ordered InP0.4As0.4Sb0.2 (Cm) / r²SCAN / ΔE_f -0.34 eV atom⁻¹
Ca2Cu4SeS3 (Cm) / PBEsol+D3(BJ) (remark: doubtful: it includes the strain energy of another functional's geometry) / ΔE_f -1.00 eV atom⁻¹
ordered Rb0.5K0.5ZnAs (P-3m1) / PET-OMat-S (machine-learned potential) / ΔE_f -0.46 eV atom⁻¹
intermetallic VRuCo2 (P4/mmm) / MACE-MPA-0 (machine-learned potential) / ΔE_f -0.15 eV atom⁻¹
K2Li3I5 (C2/m) / AM05 (remark: doubtful: it includes the strain energy of another functional's geometry) / ΔE_f -1.36 eV atom⁻¹
intermetallic BaMgPt2In (I-4m2) / TM / ΔE_f -0.63 eV atom⁻¹
Mn3Si (Pm-3m) / HSE06 (remark: doubtful) / ΔE_f 0.06 eV atom⁻¹; vs measured: Mn3Si (Fm-3m): formation enthalpy -25.6 kcal/mol (298 K)
intermetallic Nb2VZn (P4/mmm) / r2SCAN+rVV10 / ΔE_f -0.03 eV atom⁻¹
tetragonal LiBO2 / r²SCAN / ΔE_f -2.61 eV atom⁻¹; vs measured: LiBO2 (P21/c): formation enthalpy -246.7 kcal/mol (298 K)
yttrium ruthenium phosphide (YRu2P2) (I4/mmm) / PBEsol / ΔE_f -1.12 eV atom⁻¹
ZnTlAlSeS2Te (P1) / HSE06 / ΔE_f -0.65 eV atom⁻¹
ordered Ga0.25Al0.75P0.75Sb0.25 (Pmm2) / r2SCAN+D4 / ΔE_f -0.50 eV atom⁻¹
BaMgTe2 (R3m) / PBEsol / ΔE_f -1.23 eV atom⁻¹
sodium indium oxide (NaInO2) (R-3m) / r²SCAN / ΔE_f -1.88 eV atom⁻¹
intermetallic Mg3Cu3In (R-3m) / r2SCAN+SOC / ΔE_f -0.01 eV atom⁻¹
copper zinc iodide (Cu2ZnI4) (I-42m) / rMS-RPBEl (remark: doubtful: it includes the strain energy of another functional's geometry) / ΔE_f -0.26 eV atom⁻¹
intermetallic HfIr2In (I4/mmm) / LDA / ΔE_f -0.70 eV atom⁻¹
HfTaSnSe6 (P3m1) / r2SCAN+D3(BJ) / ΔE_f -0.93 eV atom⁻¹
tungsten nitride (W3N) (P6322) / LDA / ΔE_f -0.26 eV atom⁻¹
KRhF6 (R-3) / r²SCAN / ΔE_f -2.03 eV atom⁻¹
ordered Rb0.5K0.5SnSb (P4mm) / vdW-DF-cx / ΔE_f -0.31 eV atom⁻¹
calcium palladium ruthenium germanide (CaPdRuGe2) (I-4m2) / HSE06 / ΔE_f -0.72 eV atom⁻¹
Ti3Zn2Ga (P-3m1) / HSE06 (remark: doubtful: it includes the strain energy of another functional's geometry) / ΔE_f -0.27 eV atom⁻¹
SrBaNI (P-6m2) / PET-OMat-S (machine-learned potential) / ΔE_f -1.12 eV atom⁻¹